First-principles data

crystal, space group, case, functional, remark, result
"Si(100)-(2×1), with one F on each dimer atom", -, "etch step (*Si)SiF3 + HF(g) → *SiH + SiF4(g) (HF breaking the last Si-Si back bond; once the site has reacted with 2 F2), 1.18 nm² cell", transition-state theory on ωB97M-V//r2SCAN+rVV10, r2SCAN+rVV10 missed its lab check on barriers, "log10 of the reaction rate per free site (s⁻¹) from the gas at 1 Torr and 25 °C -20.6; log10 of the reaction rate per free site (s⁻¹) from the gas at 1 Torr and 250 °C -10.7; log10 of the reaction rate per free site (s⁻¹) from the gas at 1 Torr and 600 °C -5.4; log10 of the surface reaction rate constant in s⁻¹ at 25 °C, from the adsorbed state -14.6; log10 of the surface reaction rate constant in s⁻¹ at 250 °C, from the adsorbed state -3.2"
first intermediate in the aqueous cleavage of the Si-Si bond of Si(SiH3)2(OH)-SiH3 (a cluster model of silicon) by HF, -, "1 further explicit water, etchant at 1 mol/L, associative path; at this point: adduct", ωB97M-V/SMD//B3LYP-D4, -, Si-Si WBO (bond to leaving group) 0.85; q_IAO(central Si) 0.72 e; IAO charge q(Si) of the leaving atom 0.20 e; Wiberg bond index (WBI) for the new Si-F bond 0.41
the transition state of the gas-phase reaction Hf(N(CH3)2)4 + cyclo[NHSiH2NHSiH2] → Hf(NHSiH2NHSiH2N(CH3)2)(N(CH3)2)3, -, "singlet path, step 2 of 2; second reactant: a molecular model of a silazane ring of two Si; surface modeled: silicon nitride", ωB97X-D3(BJ), -, silicon–nitrogen distance for the bond that the reaction forms 1.97 angstrom; MBO(Si–N) for the bond formed during the reaction 0.62
3-atom Zn cluster on the W(110) surface, -, unreacted with the surface, r2SCAN+rVV10, this method missed its lab check, energy of the heaped or upright form less the flat-lying form 1.40 eV
single Mo atom adsorbed on Pt(100), -, -, DFT-PBEsol, "the same calculation in r2SCAN+rVV10 missed its lab check on metal adatoms; the adatom is metastable, as it's lower once it enters or rearranges the surface", "Ead, free-atom reference (negative for exothermic adsorption) -6.732 eV"
cubic C (carbon), "Fd-3m, no. 227", "O_C center, charge +1, spin 1/2, about C3v symmetry, nucleus: C with 4 C at 1.54 to 1.55 Å, 2.52 Å from the atom with the most spin, mean of 6 alike", DD-PBE0 on HSE06 geometries, -, A_iso(¹³C) 10.2 MHz; dipolar ¹³C hyperfine coupling constant T (A∥ = a_iso + 2T) 1.35 MHz; Voronoi spin population of the atom 0.009 electrons
non-crystalline In-Zn oxide of metal composition In:Zn = 1:3, -, "O atom (bonded to 4 Zn at 2.01 to 2.10 Å), quenched, defect-free, sample ID 4", LAK on r2SCAN geometries, "such values missed their lab check; a learned potential made the glass; the sign means little, as η is near 1", electric quadrupole coupling constant C_Q of the O-17 nucleus 2.12 MHz
RhAl, Pm-3m, "free-standing 0.63 nm thick (110) film, 3 atomic layers, 300 K, current along [1-10]", PBEsol + non-self-consistent spin-orbit coupling on rescaled r2SCAN geometries, not checked against measurements, G_ball/W (ΔEF = -0.2 eV) 4.32 G₀/nm; G_ball/W (ΔEF = -0.1 eV) 4.74 G₀/nm; G_ball/W (ΔEF = +0.1 eV) 5.63 G₀/nm; G_ball/W (ΔEF = +0.2 eV) 6.62 G₀/nm
"Y–Xe pair (neutral atoms, isolated)", -, "most stable electronic state found, E = 0 for the dissociated atoms", scalar-relativistic LDA, not checked against measurements, interatomic potential at 0.35 Å 8217.8 eV; interatomic potential at 0.4 Å 5631.0 eV; interatomic potential at 0.45 Å 4028.5 eV; interatomic potential at 0.5 Å 2994.2 eV; interatomic potential at 0.6 Å 1738.1 eV; interatomic potential at 0.7 Å 1024.9 eV
aqueous cleavage of the Si-Si bond of SiH(OSiH3)(SiH3)-SiH3 (a cluster model of silicon's native oxide) by HF, -, "microsolvated by 3 extra waters, 1 mol/L etchant, associative route", LC-ωPBE-D3(BJ)/SMD//B3LYP-D4, this method missed its lab check, maximum Gibbs energy rise from the reactants or any minimum to a later transition state at 25 °C 100.1 kJ/mol; decadic logarithm of the Eyring–Polanyi rate per bond in s⁻¹ at 25 °C with etchant at 1 mol dm⁻³ -4.7
Ni(111) with adsorbed CH2C(CH)OH, -, -, RPBE//rev-vdW-DF2, the same calculation in rev-vdW-DF2 missed its lab check, "energy of formation from CH4(g), H2O(g) and H2(g) 4.58 eV"
Gd/Nb co-doped orthorhombic Pbcn HfO2 with 3.12% Gd and 3.12% Nb on the cation sites, -, "zero stress, one Hf30GdNbO64 special quasirandom structure (SQS)", r2SCAN+rVV10, -, cell volume per cation 36.55 Å^3
amorphous InGaZnO4 surface with OH at an areal density of 6.9 nm⁻², -, "O atom (in C3H8AlO2; bonded to H and Al) of the adsorbed product of the step O-AlMe(OiPr)* + H2O → O-Al(OH)(OiPr)* + CH4 (earlier: AlMe2(OiPr) monomer binds at O-H and loses Me as CH4), at a coverage of 0.86/nm²", PBEsol ΔSCF on r2SCAN+rVV10 geometries, "not checked against measurements; one small patch, and a learned potential made the glass; the surface is metastable, as it has a lower form; the product may have lower forms", O 1s binding energy shift relative to O bonded to 2 H in gas-phase H2O -3.31 eV
non-crystalline In-Ga oxide of metal composition In:Ga = 1:1, -, "Ga atom (bonded to 4 O; to 5 O without the defect; 2.51 Å from the defect) at an O vacancy (charge +2; the missing O was bonded to 2 In and 1 Ga; nearest metals Ga at 2.5 Å, In at 2.5 Å, In at 2.6 Å, Ga at 2.7 Å and In at 3.4 Å)", HSE06 on r2SCAN geometries, such values missed their lab check; a learned potential made the glass, ⁷¹Ga quadrupolar coupling constant C_Q 17.0 MHz
"AlN(0001) with 0.75 ML NH2 and 0.25 ML NH3 on the surface Al atoms, after the reaction N-H* + MoCl5 → N-MoCl4* + HCl", -, "reaction MoCl4* + H2 → MoHCl3* + HCl, at a gas pressure of 10 Pa, in a 1.00 nm² simulation cell", transition-state theory on r2SCAN+rVV10, not checked against measurements; the polar slab has an unscreened field; the precursor's own reaction is doubtful, "common logarithm of the net per-site reaction rate in s⁻¹ at 150 °C, competition from other reactions ignored -13.0; common logarithm of the net per-site reaction rate in s⁻¹ at 250 °C, competition from other reactions ignored -10.0; common logarithm of the net per-site reaction rate in s⁻¹ at 350 °C, competition from other reactions ignored -7.9; common logarithm of the net per-site reaction rate in s⁻¹ at 450 °C, competition from other reactions ignored -6.3"
wurtzite-structure GaN with 8.33% of its cation sites occupied by Sc, -, "(0001) film, equibiaxial strain -1%, one SQS realization, cell contents Ga44Sc4N48", DFT (LDA), not checked against measurements, unit-cell edge length a 3.148 angstrom; cell parameter c 5.184 angstrom
bare W(110) as against amorphous SiO2 with 4.1 × 10¹⁴ OH/cm², -, "initial uptake of (cyclopentadienyl)tris(dimethylamido)hafnium after the inhibitor benzaldehyde (100 Pa; a layer with a one-molecule gap in each cell wherever it stays), precursor partial pressure 10 Pa", transition-state theory on r2SCAN+rVV10 (no better than guessing on published processes), "this method missed its lab check on sticking probabilities; first steps on ideal surfaces, not a film's selectivity; one patch of a glass that a learned potential made; the slab has a lower form; this approach missed its lab check on selectivity; uptake on W(110) may be too high", log10 of the uptake rate ratio of W(110) to SiO2 at 150 °C 0.0; log10 of the uptake rate ratio of W(110) to SiO2 at 250 °C 0.0; log10 of the uptake rate ratio of W(110) to SiO2 at 350 °C 0.0
amorphous In-Ga-Zn oxide (In:Ga:Zn = 3:1:1), -, "O atom (bonded to 2 In and 2 Ga at 1.91 to 2.19 Å), defect-free, quenched sample 1", r2SCAN with semicore states, such values missed their lab check; a learned potential made the glass, electric quadrupole coupling constant C_Q of the O-17 nucleus -2.25 MHz
2-atom Cu nanocluster on the clean (10-10) face of wurtzite-type ZnO, -, "lowest-energy structure found, unreacted with the surface", DFT-PBEsol, the same calculation in r2SCAN+rVV10 missed its lab check, "Eb = [n E_adatom/slab − E_cluster/slab − (n − 1) E_slab]/n 0.66 eV; adatom detachment energy (one atom, final state an isolated adatom) 1.32 eV; ΔE per atom relative to bulk metal 1.49 eV; per-atom atomization energy of the supported cluster, to free atoms and the bare surface 2.59 eV"
"O3/In0.5Ga0.5As(110), clean surface", -, associative (non-dissociative) adsorption at 0.69 nm⁻², ωB97M-V//r2SCAN+rVV10, "the same calculation in r2SCAN+rVV10 missed its lab check; the alloy is an ordered stand-in; at best metastable, as a reacted form is lower in r2SCAN+rVV10", "adsorption energy, defined as E(adsorbate/surface) − E(surface) − E(free adsorbate) -2.54 eV"
"first TS of the aqueous Si(OH)3-NHSi(CH3)3 + H3PO4 reaction (Si-N bond breaking, cluster model of SiCN)", -, "3 further explicit waters, etchant at 1 mol/L, associative path; at this point: Si-O forms", B3LYP-D4/C-PCM, -, distance between the central Si and the leaving N 1.860 angstrom; magnitude of the imaginary vibrational frequency 130 cm⁻¹; length of the forming Si–O bond 2.368 angstrom; angle between the forming bond and the leaving-group bond 175 degrees
hydroxylated α-Al2O3(0001) surface with 15.3 bridging OH groups per nm², -, "surface O atom (bonded to H and 2 Al, and to Hf of the adsorbate; donating 2 H bonds to O; level with the adsorbate-free surface's top heavy atom; O-Al 1.91 to 2.02 Å, O-adsorbate Hf 2.18 Å) beside the adsorbed product of the step O-H* + HfI4 → O-HfI3* + HI, at a coverage of 0.73/nm²", r2SCAN ΔSCF on r2SCAN+rVV10 geometries, "its lab check passed, but had no case like this; the product may have lower forms", "O 1s XPS peak position on a binding-energy scale zeroed at the adsorbate-free surface's vacuum level and calibrated with one measured line 536.27 eV; O 1s BE shift from the substrate signal 2.03 eV; O 1s CLS in the initial-state approximation, relative to the substrate peak 1.82 eV; core-hole screening contribution to the O 1s BE shift relative to the substrate signal 0.21 eV"
a-Ta2O5 slab with 4.7 surface OH per nm², -, "reaction C2H5O* → C2H4 + O* + H* at a full inhibitor layer of ethanol (bound by EtOH + OH* → C2H5O* + H2O; 4.7 per nm²), slab cell with a surface area of 1.27 nm²", r2SCAN+rVV10, this method missed its lab check on layers' densities and losses; one patch of a glass that a learned potential made; the slab has a lower form, "activation energy Ea 2.05 eV; reaction energy to the adsorbed products 1.43 eV; energy change of reaction, with the gaseous product released from the surface 1.80 eV; byproduct desorption energy, E_des 0.37 eV"
Ga dangling bond (backed by three N) with added Cl near the interface of Al2SiO5 on GaN(0001), -, "Ga-face GaN(0001)/Al2SiO5, interface no. 1, 0.8 Å on the GaN side", hybrid DFT (HSE06), one site in one model; the passivant also bonds to other atoms, "net spin magnetic moment in charge state +2 0.00 Bohr magnetons; distance from the Cl atom to its nearest bonded neighbor, O, in the +2 charge state 1.617 angstrom; partial charge of the chlorine atom from intrinsic atomic orbitals, charge state +2 0.52 e"
Co-substituted polar orthorhombic Hf0.5Zr0.5O2 with Co on 6.25% of cation sites and 3.12% of the O sites vacant to compensate it, -, "zero stress, one Hf15Zr15Co2O62 special quasirandom structure (SQS)", r2SCAN+rVV10, -, ⟨Z*⟩ of Co 2.30 e; ⟨Z*⟩ of Hf 5.20 e; ⟨Z*⟩ of Zr 5.31 e; ⟨Z*⟩ of O -2.62 e
tetragonal (P4mm) PbTiO3(001) sandwiched between SrO-terminated SrRuO3(001) electrodes under short-circuit conditions, -, "TiO2-terminated film of 17 cation planes under -1% biaxial strain, cubic perovskite SrRuO3 electrodes coherently strained to the film, sharp interfaces, monodomain", r2SCAN+rVV10, "the same calculation in HSE06 missed its lab check; sensitive to spin; carriers spilled into the film in r2SCAN+rVV10, so barriers and fields reflect a pinned band edge, not the interface", electron barrier height for polarization directed away from the interface 1.57 eV; electron Schottky barrier height with polarization pointing toward the interface -0.24 eV; EF − EV at the interface that the polarisation points away from 0.35 eV; EF − EV at the interface that the polarisation points towards 2.16 eV
gaseous Zn(NEt2)2, -, name: bis(diethylamido)zinc, r2SCAN-D4//ωB97X-D3(BJ), not checked against measurements; the ion is at best metastable, EA_adiab -0.13 eV; anion VDE 1.08 eV
amorphous In-Ga-Zn-O (In:Ga:Zn = 2:1:3), -, "Zn atom (bonded to 4 O; 3.88 Å from the defect) at an O vacancy holding one H (charge +1; as H on metal; the missing O was bonded to 1 In, 1 Ga and 2 Zn; nearest metals Ga at 1.8 Å, Zn at 2.0 Å, Zn at 2.4 Å, In at 2.6 Å and Zn at 3.5 Å)", HSE06 on r2SCAN geometries, such values missed their lab check; a learned potential made the glass, C_Q(⁶⁷Zn) 30.3 MHz
a-SiO2 slab with 4.1 surface OH per nm², -, "MoO2Cl2 adsorbed on a full inhibitor layer of butyl(dimethylamino)dimethylsilane (bound by SiMe2(nBu)(NMe2) + H* → SiC6H15* + C2H7N; 2.1 per nm²), slab cell with a surface area of 1.45 nm²", transition-state theory on HSE06-D3(BJ)//r2SCAN+rVV10, not checked against measurements; one patch of a glass that a learned potential made; the slab has a lower form; with estimated vibrations, log10 of the molecular desorption rate constant in s⁻¹ at 250 °C 11.2; log10 of the molecular desorption rate constant in s⁻¹ at 400 °C 12.4; log10 of the molecular desorption rate constant in s⁻¹ at 550 °C 13.1
reaction of Si(OH)3-OH with HF in water that breaks the Si-O bond, -, "microsolvated by 3 extra waters, 1 mol/L etchant, associative route", r2SCAN-D4/SMD//B3LYP-D4, this method missed its lab check, maximum Gibbs energy rise from the reactants or any minimum to a later transition state at 25 °C 57.3 kJ/mol; decadic logarithm of the Eyring–Polanyi rate per bond in s⁻¹ at 25 °C with etchant at 1 mol dm⁻³ 2.8
shorted metal-ferroelectric-metal structure of Pca2_1 ZrO2(001) with B-terminated ZrB2(0001) as top and bottom electrodes, -, "8 cation planes thick, AlB2-type ZrB2 strained to fit the film, abrupt single-domain model, polarization counted from cubic fluorite, at the interface that the polarization points away from", r2SCAN+rVV10, not checked against measurements, "areal density of O(film)–B(electrode) contacts 15.0 per nm²; minimum distance between O in the film and B in the electrode 1.48 angstrom; average O–B contact length (O in the film, B in the electrode) 1.52 angstrom; areal density of Zr(film)–B(electrode) contacts 25.0 per nm²; minimum distance between Zr in the film and B in the electrode 2.44 angstrom; average Zr–B contact length (Zr in the film, B in the electrode) 2.82 angstrom"
"the gas-phase dissociative ionization e⁻ + 1,2,4,5-C6H2F4 → C6H2F3⁺ (SMILES Fc1[c]cc(F)c(F)c1) + F + 2 e⁻", -, "parent molecule: 1,2,4,5-tetrafluorobenzene", ωB97M-V//ωB97X-D3(BJ), -, thermodynamic energy threshold E_thr at 0 K 14.57 eV